{"compound": "WZrTi2N4", "space_group": "Pmm2, orthorhombic", "method": "GGA-PBEsol", "density of states within about 0.2 eV of the Fermi level [states/eV per atom]": 0.463, "shear modulus (Hill average) [GPa]": 164.1, "Young's modulus (Hill average) [GPa]": 417.8, "Poisson's ratio (Hill average)": 0.273, "longitudinal speed of sound in a polycrystal [km/s]": 7.719, "transverse speed of sound in a polycrystal [km/s]": 4.311}
{"compound": "TaNi5", "space_group": "P-62m, hexagonal", "system": "uniaxial [0001] strain of -4.5%", "method": "GGA-PBEsol", "remark": "doubtful: the average over energy may be far from the value at the Fermi level itself, and can even change the other way", "density of states within about 0.2 eV of the Fermi level [states/eV per atom]": 0.741}